{"compound": "YScO2(O2)", "space_group": "No. 8", "method": "r2SCAN shifted to the HSE06 gap", "refractive index at 589 nm (along b)": 1.93, "refractive index at 589 nm (at 29° from c)": 1.93, "refractive index at 589 nm (at 23° from a)": 2.10}
{"compound": "Cs3NbTe2S2", "space_group": "Fmm2", "method": "r2SCAN+rVV10 shifted to the HSE06 gap", "refractive index at 589 nm (along a)": 2.25, "refractive index at 589 nm (along b)": 2.55, "refractive index at 589 nm (along c)": 2.34}
{"compound": "Rb4US5", "space_group": "No. 79", "method": "r2SCAN+rVV10 shifted to the HSE06 gap", "refractive index at 589 nm (across c)": 2.31, "refractive index at 589 nm (along c)": 2.14}
{"compound": "PbEuI4", "space_group": "No. 12", "method": "r2SCAN+rVV10 shifted to the HSE06 gap", "refractive index at 589 nm (nearly perpendicular to the bc plane)": 2.11, "refractive index at 589 nm (at 3° from c)": 2.16, "refractive index at 589 nm (along b)": 2.18}
{"compound": "PtF3", "space_group": "No. 148", "method": "r2SCAN shifted to the HSE06 gap", "refractive index at 589 nm (across c)": 2.38, "refractive index at 589 nm (along c)": 2.55}
{"compound": "GeSbCl", "space_group": "No. 10", "method": "r2SCAN+rVV10 shifted to the HSE06 gap", "refractive index at 589 nm (nearly perpendicular to the ab plane)": 2.68, "refractive index at 589 nm (at 4° from a)": 3.55, "refractive index at 589 nm (along b)": 4.11}
{"compound": "CsK4AgP2", "space_group": "No. 194", "method": "r2SCAN+rVV10 shifted to the HSE06 gap", "refractive index at 589 nm (across c)": 2.73, "refractive index at 589 nm (along c)": 3.60}
{"compound": "C16H20Cl2CuN8O6", "space_group": "No. 2", "method": "r2SCAN+rVV10 shifted to the HSE06 gap", "refractive index at 589 nm (at 21° from c)": 1.56, "refractive index at 589 nm (at 32° from a)": 1.85, "refractive index at 589 nm (at 26° from b)": 1.93}
{"compound": "K3Ca2RuO6", "space_group": "No. 12", "method": "r2SCAN shifted to the HSE06 gap", "refractive index at 589 nm (perpendicular to the ab plane)": 2.01, "refractive index at 589 nm (along a)": 2.08, "refractive index at 589 nm (along b)": 2.09}
{"compound": "CoScF5", "space_group": "C2/c", "method": "r2SCAN+U shifted to the HSE06 gap", "refractive index at 589 nm (at 4° from c)": 1.48, "refractive index at 589 nm (along b)": 1.53, "refractive index at 589 nm (nearly perpendicular to the bc plane)": 1.54}
{"compound": "Li2GeVO5", "space_group": "No. 129", "method": "r2SCAN+U shifted to the HSE06 gap", "refractive index at 589 nm (across c)": 1.82, "refractive index at 589 nm (along c)": 1.93}
{"compound": "C8H9N3O2S2", "space_group": "No. 2", "method": "r2SCAN+rVV10 shifted to the HSE06 gap", "refractive index at 589 nm (at 21° from a)": 1.61, "refractive index at 589 nm (at 46° from c)": 1.93, "refractive index at 589 nm (at 39° from b)": 2.29}
{"compound": "AgHgPS3", "space_group": "Cc", "method": "r2SCAN shifted to the HSE06 gap", "refractive index at 589 nm (nearly perpendicular to the bc plane)": 2.87, "refractive index at 589 nm (at 10° from c)": 3.15, "refractive index at 589 nm (along b)": 3.23}
{"compound": "K3NpO4", "space_group": "No. 13", "method": "r2SCAN shifted to the HSE06 gap", "refractive index at 589 nm (at 9° from a)": 1.74, "refractive index at 589 nm (along b)": 1.86, "refractive index at 589 nm (nearly perpendicular to the ab plane)": 1.89}
{"compound": "C10H8B2N4F4", "space_group": "No. 12", "method": "r2SCAN+rVV10 shifted to the HSE06 gap", "refractive index at 589 nm (along b)": 1.61, "refractive index at 589 nm (along c)": 1.87, "refractive index at 589 nm (perpendicular to the bc plane)": 3.33}
{"compound": "NaCuInBr6", "space_group": "C2", "method": "r2SCAN+rVV10 shifted to the HSE06 gap", "refractive index at 589 nm (along b)": 1.92, "refractive index at 589 nm (at 29° from c)": 2.06, "refractive index at 589 nm (at 31° from a)": 2.23}
{"compound": "Ca6N3IBr2", "space_group": "P-3m1", "method": "r2SCAN shifted to the HSE06 gap", "refractive index at 589 nm (across c)": 2.22, "refractive index at 589 nm (along c)": 2.26}
{"compound": "Bi(NO3)3", "space_group": "P21/c", "method": "r2SCAN+rVV10 shifted to the HSE06 gap", "refractive index at 589 nm (at 37° from a)": 1.80, "refractive index at 589 nm (along b)": 1.83, "refractive index at 589 nm (at 40° from c)": 1.91}
{"compound": "C3H12Ag2Br2N6S3", "space_group": "No. 13", "method": "r2SCAN+rVV10 shifted to the HSE06 gap", "refractive index at 589 nm (at 34° from a)": 1.79, "refractive index at 589 nm (along b)": 2.02, "refractive index at 589 nm (at 38° from c)": 2.06}
{"compound": "YMoO3", "space_group": "Pnma", "method": "r2SCAN+U shifted to the HSE06 gap", "refractive index at 589 nm (along a)": 2.40, "refractive index at 589 nm (along b)": 2.29, "refractive index at 589 nm (along c)": 2.37}
{"compound": "6H-Ba3CeRu2O9", "method": "r2SCAN shifted to the HSE06 gap", "refractive index at 589 nm (across c)": 2.11, "refractive index at 589 nm (along c)": 2.78}
{"compound": "Ca3CoRhO6", "space_group": "No. 2", "method": "r2SCAN+U shifted to the HSE06 gap", "refractive index at 589 nm (at 38° from c)": 1.70, "refractive index at 589 nm (at 38° from b)": 2.06, "refractive index at 589 nm (at 52° from c)": 2.86}
{"compound": "BiSF", "space_group": "No. 186", "method": "r2SCAN shifted to the HSE06 gap", "refractive index at 589 nm (across c)": 2.75, "refractive index at 589 nm (along c)": 2.94}
{"compound": "Sr3CuNb2O9", "space_group": "No. 12", "method": "r2SCAN shifted to the HSE06 gap", "refractive index at 589 nm (at 36° from a)": 1.99, "refractive index at 589 nm (at 40° from c)": 2.04, "refractive index at 589 nm (at 9° from b)": 2.06}
{"compound": "CaMg3O4", "space_group": "No. 65", "method": "r2SCAN shifted to the HSE06 gap", "refractive index at 589 nm (along a)": 1.78, "refractive index at 589 nm (along b)": 1.77, "refractive index at 589 nm (along c)": 1.77}
{"compound": "Ag5Pd2F12", "space_group": "No. 2", "method": "r2SCAN shifted to the HSE06 gap", "refractive index at 589 nm (at 6° from a)": 2.24, "refractive index at 589 nm (at 16° from c)": 3.10, "refractive index at 589 nm (at 38° from b)": 3.61}
{"compound": "CuRhS2", "space_group": "R-3m", "method": "r2SCAN shifted to the HSE06 gap", "refractive index at 589 nm (across c)": 3.75, "refractive index at 589 nm (along c)": 4.09}
{"compound": "Cd(OH)F", "space_group": "No. 19", "method": "r2SCAN shifted to the HSE06 gap", "refractive index at 589 nm (along a)": 1.66, "refractive index at 589 nm (along b)": 1.68, "refractive index at 589 nm (along c)": 1.69}
{"compound": "C3H4N4", "space_group": "No. 2", "method": "r2SCAN+rVV10 shifted to the HSE06 gap", "refractive index at 589 nm (at 22° from c)": 1.52, "refractive index at 589 nm (at 34° from b)": 1.92, "refractive index at 589 nm (at 53° from a)": 2.10}
{"compound": "(NH4)2VOF4·H2O", "space_group": "No. 14", "method": "r2SCAN+U+rVV10 shifted to the HSE06 gap", "refractive index at 589 nm (at 40° from c)": 1.46, "refractive index at 589 nm (at 48° from a)": 1.55, "refractive index at 589 nm (along b)": 1.55}
{"compound": "C6H12O4S", "space_group": "P21", "method": "r2SCAN+rVV10 shifted to the HSE06 gap", "refractive index at 589 nm (at 32° from a)": 1.68, "refractive index at 589 nm (at 28° from c)": 1.70, "refractive index at 589 nm (along b)": 1.71}
{"compound": "Nb3O7F", "space_group": "No. 65", "method": "r2SCAN shifted to the HSE06 gap", "refractive index at 589 nm (along a)": 2.24, "refractive index at 589 nm (along b)": 2.24, "refractive index at 589 nm (along c)": 2.79}